First-principles data

Calculations on gaseous RuOF4 (name: tetrafluorooxoruthenium) with B2GP-PLYP-D3(BJ)//ωB97X-D3(BJ) (remark: not checked against measurements) yield a vertical electron affinity of 3.03 eV.

With LC-ωPBE-D3(BJ)/SMD//B3LYP-D4, we obtain for the cleavage of the silicon–chlorine bond by aqueous F⁻ on a halogen-etched silicon surface modeled as a Si(SiH3)3–Cl cluster (4 further explicit waters, etchant at 1 mol/L, associative path) (remark: this method missed its lab check) a Gibbs energy of the reactant complex relative to the separated reactants (25 °C) of 28.5 kJ/mol, a Gibbs energy of the intermediate relative to the separated reactants (adduct, 25 °C) of -15.2 kJ/mol and a Gibbs energy of the product complex relative to the separated reactants (25 °C) of -25.5 kJ/mol.

Calculations on a Cl atom (bonded to Ti; Cl-Ti 2.17 Å) of intact adsorbed TiCl4 on am-Al2O3 with a surface F concentration of 7.2 at./nm² (coverage 0.90 per nm²) with r2SCAN on r2SCAN+rVV10 geometries (remark: one small patch, and a learned potential made the glass; the surface is metastable, as it has a lower form; partly dissociated, with a bond stretched by over 18%; a bond of the surface opens) yield a Bader charge of Cl (ground state) of -0.48 e, a Bader charge of Cl (with the core hole, counting its charge) of 0.14 e and an adsorbate's gain of Bader electrons with the core hole (which overstates the charge transfer) of 0.20.

Calculations on the reaction Ga* + 3 F* + 3 iPrOH(g) → Ga vacancy + Ga(OiPr)3(g) + 3 HF(g) at a top Ga atom (originally bonded to 3 F and 2 O) on fluorinated β-Ga2O3(010) with 11.6 F/nm² (1.37 nm² cell) with rev-vdW-DF2//r2SCAN+rVV10 (remark: r2SCAN+rVV10 missed its lab check on which materials etch; the surface is metastable, as it has a lower form) yield an overall reaction energy per atom removed of 4.58 eV.

With r2SCAN+rVV10, we obtain for the O_i defect in rhombohedral antimony tritelluride a Bader charge of the O atom (defect charge 0) of -1.21 e and a Bader charge of the O atom (defect charge -2) of -1.28 e.

Calculations on the B_O defect in HfO2 (hafnium dioxide) (space group P4_2/nmc, No. 137) (in the growth that favours it most, with chemical potentials relative to the elements of -1.56 eV for B and -5.59 eV for O) with r2SCAN with HSE06 band edges (remark: not checked against measurements) yield a formation energy with Fermi level at valence band top (charge +4) of -12.87 eV, a formation energy with Fermi level at valence band top (charge -2) of 13.90 eV and a formation energy with Fermi level at valence band top (charge -3) of 17.56 eV.

With HSE06, we obtain for H interstitial near the amorphous Al2O3/amorphous InGaZn4O7 interface (1.1 Å into the amorphous Al2O3 from interface 1, bonded to 1 O at charge +1, bonded to 1 Ga + 1 Zn at charge -1) (remark: one site in one model) a net spin moment (charge state +1) of 0.00 μB, a length of the H atom's shortest bond, to O (charge state +1) of 0.972 Å and an intrinsic atomic orbital (IAO) charge of the H atom (charge state +1) of 0.39 e.

With rev-vdW-DF2, we obtain for adsorbed CCHCO on Mo(110) a net Bader charge on the adsorbate of -1.86 e, a work function change on adsorption (one adsorbate per 1.12 nm²) of 0.01 eV and a highest harmonic wavenumber of the adsorbate of 3002 cm-1.